Calculated properties

compound & space group & system & functional & remark & result \\
\hline
La1 Mg2 Nb1 O6 & I4/m & - & DFT (PBEsol) & doubtful & m_h* (harmonic average over directions) 1.320 m₀ \\
Sn9Si & R3m & +3% biaxial strain in the (0001) plane, other dimensions held & DFT (r2SCAN) & - & mean nearest-neighbour distance 2.818 Å; shortest Sn–neighbor distance in the first coordination shell 2.635 Å; maximum first-shell bond length around tin 2.881 Å \\
Ba6InGaO10 & I-42m & - & rev-vdW-DF2 & doubtful: it includes the strain energy of another functional's geometry & formation energy -2.4 eV atom⁻¹ \\
Ag2 Al2 La1 & I4/mmm & under biaxial strain of +1.5% in the (110) plane, other dimensions fixed & hybrid DFT (HSE06) & - & lowest optical phonon frequency at Γ (imaginary shown as negative) 56.97 cm^-1 \\